Sr4GeN4 (space group C2/c, No. 15) was studied in r2SCAN meta-GGA, where its effective mass of electrons equals 0.31 mₑ.
Rb6Br5F (space group C2/m) was studied in r2SCAN+rVV10, where its principal component of the electric field gradient at the fluorine site equals 0.118 ×10²¹ V/m² and its η of the EFG at F equals 0.21.
MgPtAsO6 (space group P-31c) was studied in r2SCAN meta-GGA, where its principal component of the electric field gradient at the magnesium site equals -0.15 ×10²¹ V/m², its η of the EFG at Mg equals 0.00, its absolute value of eQV_zz/h at the magnesium nucleus equals 0.739 MHz, its Mg NQR frequency ν_NQR (highest line) equals 0.222 MHz, its principal component of the electric field gradient at the arsenic site equals 3.21 ×10²¹ V/m² and its η of the EFG at As equals 0.00.
Within r2SCAN meta-GGA, Cr3FeP4 (space group Pm, No. 6) is found to have an average Bader volume per Cr atom of 9.6 Å³, an average Bader volume per Fe atom of 10.0 Å³ and an average Bader volume per P atom of 16.4 Å³.
Within r2SCAN meta-GGA, K3MgH5 (space group I4/mcm, No. 140) is found to have an effective hole mass parallel to the ab plane of 5.4 mₑ and a mh* (∥ c) of 2.1 mₑ.
Within r2SCAN+SOC, Sr6N2Te3 (space group R-3c, No. 167) is found to have a spin splitting of the valence band of 0.00 meV, a linear-in-k valence-band spin-splitting parameter of 0.00 eV Å, a conduction-band spin splitting of 0.00 meV and a coefficient α of the linear-in-k spin splitting in the conduction band of 0.00 eV Å.
YbZnPb (space group P63mc) was studied in r2SCAN meta-GGA, where its intensity reflection coefficient at 450 nm equals 64 %, its intensity reflection coefficient at 550 nm equals 64 %, its intensity reflection coefficient at 633 nm equals 53 % and its intensity reflection coefficient at 650 nm equals 51 %.
Within r2SCAN meta-GGA, Sc4CoSn (space group C2/c, No. 15) is found to have a theoretical band gap Eg of 0.00 eV.
Within r2SCAN meta-GGA, Ti2MnIr2AuAl2 (space group P-4m2, No. 115) is found to have a resistivity–mean free path product along the worst axis of 22.0 ×10⁻¹⁶ Ω m².
Within r2SCAN+rVV10, La4AsP2N (space group Cmcm, No. 63) is found to have a m*_DOS (electrons) of 0.48 mₑ, a Nc at 300 K of 8.2e+18 cm^-3, a gap to the next-higher conduction band of 0.03 eV, an effective mass of holes of 0.45 mₑ, a mh* (DOS) of 0.57 mₑ and an effective density of states for holes at T = 300 K of 1.1e+19 cm^-3.
PdAu6Zn2 (space group C2/m, No. 12) was studied in r2SCAN meta-GGA (remark: metallic, and in good metals electrons carry most of the heat), where its B/G ratio equals 5.75, its P-wave velocity VP equals 3.32 km/s, its transverse wave speed cT equals 1.25 km/s, its average speed of sound equals 1.42 km/s, its Debye temperature equals 166 K and its amorphous limit of the lattice thermal conductivity equals 0.50 W m-1 K-1.
Ba2MgC6O6N6 (space group R-3, No. 148) was studied in r2SCAN+SOC, where its spin splitting of the valence band equals 0.00 meV, its linear-in-k valence-band spin-splitting parameter equals 0.00 eV Å, its conduction-band spin splitting equals 0.00 meV and its coefficient α of the linear-in-k spin splitting in the conduction band equals 0.00 eV Å.
ordered Ta0.25Nb0.75VO5 (space group Pm, No. 6) was studied in r2SCAN shifted to the HSE06 gap, where its threshold energy for direct absorption of 1 per micrometer equals 3.72 eV, its theoretical optical absorption onset relative to Eg equals 0.39 eV, its threshold energy for direct absorption of 10 per micrometer equals 4.04 eV, its α_direct at λ = 589 nm equals 0.00 per μm and its ideal solar conversion efficiency of a 0.5 micron thick PV cell without phonon-assisted absorption equals 0.8 %.
Within r2SCAN meta-GGA, antiperovskite Mn3AgN (space group Pm-3m) is found to have a 3d-projected electron count per Mn site in the occupied bands of 5.5, an occupied Mn 3d band center relative to the Fermi level of -2.90 eV, a 4d-projected electron count per Ag site in the occupied bands of 9.8, an occupied Ag 4d band center relative to the Fermi level of -5.26 eV, a 2p-projected electron count per N site in the occupied bands of 4.4 and an occupied N 2p band center relative to the Fermi level of -5.89 eV.
AgBi2SbS5 (space group Cmc2_1, No. 36) was studied in r2SCAN+rVV10, where its E_form equals -0.32 eV atom⁻¹.
Within r2SCAN+rVV10, C3H10I3NO3Pb (space group C2) is found to have an E_form of -0.63 eV atom⁻¹.
orthorhombic cadmium diphosphide was studied in r2SCAN meta-GGA, where its b-axis hole mass mh,b equals 0.49 mₑ, its mh* (∥ c) equals 0.52 mₑ and its hole eff. mass (a direction) equals 1.4 mₑ.
Within r2SCAN+rVV10, BaCuMgTe3 (space group Cmcm, No. 63) is found to have an average Bader charge of Ba of 1.38 e, an average Bader charge of Cu of 0.19 e, an average Bader charge of Mg of 1.64 e and an average Bader charge of Te of -1.07 e.
Hf2VCo3 (space group R-3m) was studied in r2SCAN meta-GGA, where its imaginary dielectric function ε2 (interband only) at 3 eV equals 22 and its imaginary dielectric function ε2 (interband only) at 5 eV equals 9.1.
Within r2SCAN meta-GGA, V12GaAs3 (space group Pmmm, No. 47) is found to have a density of states at the Fermi energy of 1.01 per eV per atom.
alpha-Ti(HAsO4)2·H2O was studied in r2SCAN+rVV10, where its b-axis hole mass mh,b equals 10 mₑ, its mh* (2° from a*) equals 17 mₑ and its hole effective mass mh* at 2° from [001] equals 49 mₑ.
Within r2SCAN meta-GGA, NiCuAu2 (space group Cmmm) is found to have a 3d-projected electron count per Ni site in the occupied bands of 8.9, an occupied Ni 3d band center relative to the Fermi level of -1.12 eV, a 3d-projected electron count per Cu site in the occupied bands of 9.8, an occupied Cu 3d band center relative to the Fermi level of -2.46 eV, a 5d-projected electron count per Au site in the occupied bands of 9.7 and an occupied Au 5d band center relative to the Fermi level of -4.77 eV.
Rb2HgAuI6 (space group C2/m, No. 12) was studied in r2SCAN+rVV10, where its E_form equals -0.79 eV atom⁻¹.
Within HSE06 hybrid DFT, ZnIrTeO6 (space group P-31c, No. 163) is found to have a maximum absolute site-projected moment within Ir spheres of 0.48 μB and a maximum absolute site-projected moment within O spheres of 0.11 μB.
Within r2SCAN+U shifted to the HSE06 gap, CaV3O8 (space group C2/m, No. 12) is found to have a theoretical optical absorption onset relative to Eg of 0.71 eV, a threshold energy for direct absorption of 10 per micrometer of 4.27 eV, an α_direct at λ = 589 nm of 0.00 per μm and an ideal solar conversion efficiency of a 0.5 micron thick PV cell without phonon-assisted absorption of 2.9 %.
C26H22MnN12 (space group P-1, No. 2) was studied in HSE06 hybrid DFT, where its theoretical min. direct gap equals 3.29 eV.
Rb2Zn3BeF12 (space group R-3m, No. 166) was studied in r2SCAN meta-GGA, where its 4p-projected electron count per Rb site in the occupied bands equals 6.0, its occupied Rb 4p band center relative to the Fermi level equals -7.60 eV, its 3d-projected electron count per Zn site in the occupied bands equals 9.7, its occupied Zn 3d band center relative to the Fermi level equals -4.16 eV, its 2p-projected electron count per F site in the occupied bands equals 5.7 and its occupied F 2p band center relative to the Fermi level equals -2.33 eV.
Mg2ZrNi (space group P4mm, No. 99) was studied in r2SCAN meta-GGA, where its average Bader charge of Mg equals 0.97 e, its average Bader charge of Zr equals 0.14 e and its average Bader charge of Ni equals -2.08 e.
Within r2SCAN meta-GGA, Sr2TaPt7P3 (space group I-4m2) is found to have an average Bader charge of Sr of 1.42 e, an average Bader charge of Ta of 1.87 e, an average Bader charge of Pt of -0.57 e and an average Bader charge of P of -0.24 e.
Dy2Co3Ge5 (space group C2/c, No. 15) was studied in r2SCAN meta-GGA, where its average Bader charge of Dy equals 1.60 e, its average Bader charge of Co equals -0.40 e and its average Bader charge of Ge equals -0.40 e.
C15H10Br4N2 (space group P-1) was studied in r2SCAN+rVV10, where its theoretical band gap Eg equals 2.42 eV.
ScPd3Au4 (space group Immm, No. 71) was studied in r2SCAN meta-GGA, where its N_3d(EF) of Sc in states/(eV·Sc atom) equals 0.50, its N_4d(EF) of Pd in states/(eV·Pd atom) equals 0.24 and its N_5d(EF) of Au in states/(eV·Au atom) equals 0.12.